Simulation summary

r2SCAN run on hexagonal Ga1 Ge2 Ir3 (P6/mmm, no. 191) (remark: doubtful: it includes the strain energy of another functional's geometry) finished: formation energy per atom = -0.24 eV atom⁻¹
HSE06 run on rhombohedral O12 W1 Y6 (R-3, no. 148), at 4 GPa finished: calculated energy gap = 4.44 eV